Computed values

At the HSE06 on r²SCAN geometries level, an O atom (bonded to 3 In and 1 Zn at 2.15 to 2.19 Å) in InGaZnO4 (amorphous, low density, 5.53 g/cm³) (defect-free, quenched sample 8) (remark: such values missed their lab check; a learned potential made the glass) shows a C_Q (e²qQ/h) of ¹⁷O of 5.09 MHz.